DFT results

SnPtO4 (No. 109)
functional: SevenNet-l3i5 (machine-learned potential)
lowest ω_opt(Γ) (< 0 if imaginary): 40.58 cm-1

TiTaWAl (F-43m)
functional: LDA
calculated bandgap energy: 0.00 eV

Li2RhSb (F-43m)
functional: WC
formation enthalpy: -0.55 eV per atom

Zr6WPt (I4/mmm), at 1.5 GPa
functional: HSE06
average DOS within approximately ±0.2 eV of the Fermi level: 0.770 states/eV per atom

Sc5C (No. 166)
functional: r2SCAN
C33: 130.9 GPa
C44: 17.74 GPa
isotropic Poisson ratio (VRH): 0.302
polycrystalline longitudinal sound velocity: 5.947 km s⁻¹
polycrystalline transverse sound velocity: 3.168 km s⁻¹
Debye temperature from elastic constants: 378.5 K

Pb6S3SeTe2 (C2/m), +5.4% shear strain between [010] and [100]
functional: PBEsol
remark: doubtful: the gap is so narrow that the bands may be crossed or inverted
calculated bandgap energy: 0.14 eV

Sr2MgAl2In (Cm)
functional: MACE-MPA-0 (machine-learned potential)
polycrystalline transverse sound velocity: 2.423 km s⁻¹
Debye temperature from elastic constants: 264.2 K

MoRh (No. 123)
functional: BLYP
average DOS within approximately ±0.4 eV of the Fermi level: 0.682 states/eV per atom

TiNbRu3Al (No. 38)
functional: PET-MAD-S 1.6 (machine-learned potential)
Voigt–Reuss–Hill shear modulus: 109.4 GPa
polycrystalline Young's modulus (Hill): 276.4 GPa
isotropic Poisson ratio (VRH): 0.264
polycrystalline longitudinal sound velocity: 6.194 km s⁻¹
polycrystalline transverse sound velocity: 3.508 km s⁻¹
Debye temperature from elastic constants: 474.5 K

La2S2Te (No. 71)
functional: PBEsol
static relative permittivity: 13.5

TlSbTeO6 (No. 149), biaxial ε∥ = +2%, (0001) plane
functional: PBEsol
static relative permittivity: 11.5

SrZnO2 (No. 166), +2% biaxial (10-10) strain at constant perpendicular cell length
functional: PBEsol
elastic strain energy: 8.266 meV per atom
average in-plane stress (tensile positive): 3.441 GPa

Ga3Al4P6As (No. 160)
functional: GFN1-xTB (tight binding)
cell volume per atom: 21.9 Å³/atom

WCo2 (No. 71)
functional: rev-vdW-DF2
cell volume per atom: 12.0 Å³/atom

H4SnNCl3 (No. 146)
functional: rVV10
remark: doubtful: it relaxed to a cell whose proportions differ from the given one's by over 8%
cell volume per atom: 19.2 Å³/atom

Ge5SSe2Te2 (No. 160), biaxial ε∥ = -1%, (0001) plane
functional: r2SCAN
lowest ω_opt(Γ) (< 0 if imaginary): 34.82 cm-1